DFT results

Compound & Symmetry & Theory & B$_0$ [GPa] \\
\hline
InGa$_2$B$_2$As$_5$ & R3m & PET-OMat-S (machine-learned potential) & 71 \\
Ca$_2$AsN$_3$ & Cmc2$_1$ & PET-OMat-S (machine-learned potential) & 99 \\
CsNa$_2$SbSe$_3$S & Cm & PET-OMat-S (machine-learned potential) & 16 \\
Ba$_2$CaSe$_3$ & P-3m1 & GGA-PBEsol & 44 \\